We ran GGA-PBEsol on WTaSb2 [P-6m2] and found that its density of states within about 0.2 eV of the Fermi energy is 0.692 states/eV per atom and its Fermi-surface average of vF is 3.510 10⁵ m/s.
We ran PBE+D3(BJ) on Mg2Zn3O5 [I-4m2] and found that its atomic volume is 12.2 Å3/atom.
When KLaO2 [R-3m] is calculated with GGA-PBE, the average electron effective mass is 0.88 m_0.
When HfCrC2 [R-3m] is calculated with MACE-MPA-0 (machine-learned potential) (remark: without LO-TO splitting), the highest optical phonon frequency at Γ is 657 1/cm.